DFT results

Compound; System; Theory; Remark; Mean cation Bader charge q_Bader in cation plane 13 [e]; Mean cation Bader charge q_Bader in cation plane 14 [e]; Mean cation Bader charge q_Bader in cation plane 15 [e]; Mean cation Bader charge q_Bader in cation plane 16 [e]; Mean cation Bader charge q_Bader in cation plane 17 [e]
shorted KNbO3-based FeCAP (P4mm phase, (001) orientation) with Fe(001) electrodes; 17-cation-plane film with NbO2 terminations, bcc Fe matched to the film in-plane lattice, sharp interfaces, single domain, planes counted along the polarization direction; r2SCAN+rVV10; not checked against measurements; 2.87; 0.83; 2.85; 0.83; 2.28
shorted BaTiO3-based FeCAP (P4mm phase, (001) orientation) with Cr(001) electrodes; 17 cation planes thick, ending in BaO, bcc Cr strained to fit the film, started as one domain, polarity named as it started, planes counted from the interface that the polarization points away from; r2SCAN+rVV10; "not checked against measurements; the film split into two opposed domains, so its polarization and field are only means"; 1.56; 2.24; 1.56; 2.19; 1.44